DFT results

LAK on r²SCAN geometries predicts that a Ga atom (bonded to 4 O; 3.59 Å from the defect) at interstitial H (charge -1; as H on metal; nearest metals Ga at 1.5 Å, Zn at 2.2 Å, Ga at 2.7 Å, Ga at 3.0 Å and Ga at 3.3 Å) in non-crystalline Ga-Zn oxide of metal composition Ga:Zn = 5:1 (remark: such values missed their lab check; a learned potential made the glass; usually not the lowest form at this charge; includes a lasting rearrangement of the glass) has a ⁷¹Ga quadrupolar coupling constant C_Q of -19.6 MHz.